* ZnO (zinc oxide), zinc vacancy complexed with a copper substitutional on zinc, charge -1, spin 1, about Cs symmetry, nucleus: O with 1 Cu at 1.82 Å and 2 Zn at 1.94 Å, 1.82 Å from the atom with the most spin: HSE06 ¹⁷O Fermi contact term -18.1 MHz, ¹⁷O axial hyperfine parameter b with A∥ = a + 2b -29.0 MHz, e²qQ/h for ¹⁷O -5.32 MHz, asymmetry parameter η 0.69, N↑ − N↓ in the atom's Voronoi cell 0.414 electrons, net s-electron spin within the atom's projector augmented-wave sphere 0.008 electrons
* Ta(CH3O)3(NH) adsorbed on N-terminated ε-TaN(10-11): r2SCAN+rVV10//rev-vdW-DF2 (remark: the same calculation in rev-vdW-DF2 missed its lab check) ΔE$_{form}$, energy zero set by solid Ta and CH$_{4}$, H$_{2}$O, NH$_{3}$ and H$_{2}$ gases -3.64 eV
* initially bare α-quartz SiO2(0001), closed by siloxane bridges, after replacing 4.9 O per nm² by 2 F each, 1.44 nm² cell: HSE06//r2SCAN+rVV10 (remark: a rebuilt layer, which a real surface needn't reach) highest occupied energy level in the top half of the slab with respect to vacuum -10.50 eV, lowest unoccupied eigenvalue of the upper half of the slab, aligned to the vacuum level -1.87 eV
* 1:1:4 amorphous In-Ga-Zn oxide (In:Ga:Zn atomic ratio): HSE06 (remark: a learned potential made the glass) share of the highest filled state on In 1 %, share of the highest filled state on Ga 1 %, share of the highest filled state on Zn 19 %, share of the highest filled state on O 80 %
* SiClI3 adsorbed on Si-terminated ZrSi2(021) (axes c < a < b): rev-vdW-DF2 (remark: this method missed its lab check; some starts fell apart, so it may be short-lived) ΔE$_{ads}$ (negative for stable adsorption) -0.91 eV, formation energy referenced to gas-phase HCl, SiH$_{4}$, HI and H$_{2}$ -3.67 eV
* H interstitial in amorphous In-Ga-Zn-O (In:Ga:Zn = 5:1:6), E$_{F}$ = E$_{CBM}$, μ = ½E(H$_{2}$): HSE06 (remark: a learned potential made the glass; not checked against measurements; some of its traps are shallow in r2SCAN, and may ionise in a larger cell) standard deviation of the defect formation energy across sites (q = -1) 0.43 eV
* gaseous NiPr2⁺, singlet, rearranged, cation of: diisopropylaminyl radical: ωB97X-D3(BJ) shortest C–H interatomic distance 1.093 Å, shortest C-C distance 1.481 Å, shortest C–N interatomic distance 1.281 Å
* PF$_{2}$* → PF* + F* on Co/Si-terminated CoSi(100): rev-vdW-DF2 (remark: not checked against measurements) reaction energy E$_{rxn}$, non-interacting separate adsorbates -0.38 eV
* ZrSiO$_{4}$ glass, reaction Si-O + H2O → Si-OH + H-O of one molecule with one Si-O bond, for cleavage of one typical Si–O bond of length 1.64 Å, Si center bound to 4 O, departing O bound to 1 Si and 2 Zr, angles at O of 113° and 132° to the bond: PBE0-D3(BJ) on r2SCAN+rVV10 geometries (remark: barely checked against measurements; a learned potential made the glass; other bonds change too; probably about 0.2 eV too low, to judge by coupled cluster on molecules; the search is unsure in glasses with a metal; the highest of 3 saddles; the H passes by way of another atom; a higher saddle may lie on the way) barrier height ΔE‡ relative to the infinitely separated molecule and glass 1.15 eV
* the gas-phase reaction MoF6 + H2O → MoF5(OH) + HF: transition-state theory on ωB97M(2)//PBE0-D3(BJ) (remark: not checked against measurements; the barrier from the reactants' complex may be much higher) base-10 logarithm of the per-molecule reaction rate in s⁻¹ at 200 °C and p(co-reactant) = 100 Pa -5.2, base-10 logarithm of the per-molecule reaction rate in s⁻¹ at 300 °C and p(co-reactant) = 100 Pa -3.8, base-10 logarithm of the per-molecule reaction rate in s⁻¹ at 400 °C and p(co-reactant) = 100 Pa -2.8
* bare Pnma-NiSi(010) (shortest cell edge along b), surface Si atom (bonded to 4 Ni and Si, and to Sn of the adsorbate; level with the adsorbate-free surface's top heavy atom) beside intact adsorbed SnCl4, surface concentration Γ = 0.89 nm⁻²: PBEsol ΔSCF on r2SCAN+rVV10 geometries (remark: its lab check passed, but had no case like this; the thin slab distorts; the surface is metastable, as it has a lower form; partly dissociated, with a bond stretched by over 18%; at best metastable, as a reacted form is lower) binding energy E$_{b}$ of the silicon 2p3/2 level with respect to the Fermi energy after calibration to one experimental line 99.64 eV, Si 2p3/2 core-level shift with respect to the substrate line -0.12 eV
* gaseous MgCp2(OMe2): PBE0-D3(BJ) closest Mg-C separation between the central atom and its ligands 2.369 Å, d$_{max}$(Mg-C), center to ligand 2.463 Å, interatomic distance between the central magnesium atom and the oxygen atom of the ligand 2.207 Å, IAO atomic charge at the Mg center 1.76 e, Bader charge of the central Mg atom 1.74 e